Calculated properties

polar orthorhombic HfO2 (space group Pca2_1) with 6.25% of the cations replaced by Lu and 6.25% by Ta (zero stress, single Hf28Lu2Ta2O64 SQS cell, homogeneous polarization switching with polar and spacer layers interchanged) was studied in r2SCAN+rVV10, where its average relative displacement of anions and cations on polarization reversal equals 0.573 Å and its effective charge of an anion over its travel equals -1.95 e.

Within r2SCAN+rVV10, Hf0.5Zr0.5O2 (polar orthorhombic, Pca2_1) co-doped with La on 3.12% and Y on 3.12% of cation sites, with charge-compensating vacancies on 1.56% of the O sublattice (cell relaxed to zero stress, single Hf15Zr15LaYO63 SQS, all units switched together via the tetragonal structure) is found to have an average relative displacement of anions and cations on polarization reversal of 0.526 Å and an effective charge of an anion over its travel of -1.96 e.